Compound  Space group  System  Functional  Remark  Result
w-AlN  -  Al antisite on the N site, total spin moment of 2 μB in the 0 charge state and 1 μB in the -1 charge state  DFT-HSE06  such barriers missed their lab check, and real ones can be far lower  nonradiative electron capture barrier in the Marcus approximation, charge state 0 before capture 0.30 eV
SiC  F4̄3m  As_Si substitutional defect at a 90° Shockley partial with Si core, Burgers vector 1/6⟨112⟩, line along ⟨110⟩, glide plane (111), core structure: glide set, with the double-period reconstruction, one defect per 12.3 Å of line  DFT-r2SCAN  -  nearest-neighbor distance of As in bulk, q = +1 1.93 Å; Lowdin charge of As, bulk defect in charge state +1 1.17 e
oxygen diffusion in bulk body-centered cubic tungsten  -  -  DFT-PBEsol  the same calculation in r2SCAN missed its lab check  ΔE_sub of O relative to the most stable O state there 0.25 eV; energy of the O interstitial relative to the lowest-energy O configuration there 0.00 eV
thermal ALD of Mo5Si3 on Si-terminated Mo5Si3(110) from MoF5, then SiH3CH3  -  doses: 10 Pa for 2 s then 100 Pa for 10 s, with 5 s purges  a mean-field microkinetic model on RPBE//rev-vdW-DF2 (worse than guessing on published processes)  this model missed its lab check; growth from the precursor alone may be false; saturation is unsure, as dense layers rebuild the surface; no growth of Mo5Si3, with solid C favoured; that may be false, as this functional puts deposition too far uphill  net GPC (Mo, 400 °C) 0.00 atoms/nm²; net GPC (Si, 400 °C) 0.00 atoms/nm²
interstitial H near the SiO₂/Si(001) interface under 1.5% biaxial compressive strain  -  1.4 Å from interface 1 in a-SiO₂, bonded to 1 Si for q = +1 and to 1 O for q = -1  DFT-r2SCAN  one site in one model; shallow levels aren't counted  defect charge stable across the Si bandgap 1 e
amorphous Ga-Zn mixed oxide with a molar Ga-to-Zn ratio of 1:2  -  Zn atom (bonded to 4 O at 1.89 to 2.06 Å), quenched structure 3, no defects  HSE06 on r²SCAN geometries  such values missed their lab check; a learned potential made the glass  ⁶⁷Zn quadrupole coupling constant (C_Q) -23.5 MHz
hydrogenated amorphous silicon carbide (SiC:H) with 42% H (modelled as Si40C44H60)  -  reaction Si-CH3 + CH3OH → Si-OCH3 + CH4 of one molecule with one Si-CH3 bond, lowest found in a search over such bonds  rev-vdW-DF2 on r²SCAN+rVV10 geometries  the same calculation in r2SCAN+rVV10 missed its lab check on reaction energies; the glass is a bond-switching model  energy of reaction (referenced to the free gas and pristine glass, with the byproduct desorbed to the gas phase, negative when favorable) -1.39 eV
F absorbed interstitially just under the Al-terminated RuAl(100) surface  -  most favorable subsurface site in the top 2.15 Å for the most weakly adsorbed atom at a coverage of 5.6 F atoms per nm² (4 per supercell), the rest left on the surface  BEEF-vdW on rescaled rev-vdW-DF2 geometries  the same calculation in rev-vdW-DF2 missed its lab check on pure metals; metastable, as a structure with another adatom moved lies lower; reference state: has an imaginary mode, so a lower structure may lie near  energy relative to the adsorbed state F* 5.13 eV